Simulation summary

When a surface N atom (bonded to 2 Si, and to As of the adsorbate; 0.3 Å below the adsorbate-free surface's top heavy atom) beside reacted AsH3 (split into AsH (on N and Si), H (on Si) and H (on N)) on bare (0001) β-Si3N4 (areal coverage of 0.67 per square nanometer) is calculated with HSE06 ΔSCF on r2SCAN+rVV10 geometries (remark: its lab check passed, but had no case like this; the surface is metastable, as it has a lower form; other products may be lower), the N 1s BE (vs. E_vac of the adsorbate-free surface, one-point calibration to experiment) is 402.34 eV and the ΔBE(N 1s) vs. the substrate peak is -0.32 eV.